Calculated properties

N12 predicts that TaRuFeIn (F-43m) (lattice parameters set to TaRuFeAl values) has a bulk modulus of 343 GPa.

PET-OMat-S (machine-learned potential) predicts that LaYAgAl (P4mm) has a bulk modulus of 54 GPa.

GGA-PBEsol predicts that InGa3As3Sb (P3m1) (lattice parameters set to InGa3P3Sb values) has a bulk modulus of 86 GPa.

PET-OMat-S (machine-learned potential) predicts that La4Ag2InGa (R-3m) has a bulk modulus of 47 GPa.

MACE-MPA-0 (machine-learned potential) predicts that Sr2SnPbO6 (C2/m) has a bulk modulus of 127 GPa.

PET-OMAD-S (machine-learned potential) predicts that SrMgSn2Se4 (Imma) (Imma chemical order, 62% hetero-pairs) has a bulk modulus of 53 GPa.

PET-MAD-S 1.6+D3(BJ) (machine-learned potential) predicts that Cs4MgCdGe2 (C2/m) (lattice parameters set to Cs4MgCdPb2 values) has a bulk modulus of 5 GPa.

r²SCAN gives Nb7Ru (I4/mmm) a bulk modulus of 194 GPa.

EAM (force field) predicts that PdPtAu7 (P-31m) has a bulk modulus of 172 GPa.

GGA-PBEsol gives Zr4CuNi (I422) a bulk modulus of 124 GPa.

r²SCAN predicts that ZrRhAl (P-62m) has a bulk modulus of 160 GPa.

PET-OMat-S (machine-learned potential) gives Hf2Co2Cu (P4/mbm) (lattice parameters set to Hf2Co2Au values) a bulk modulus of 121 GPa.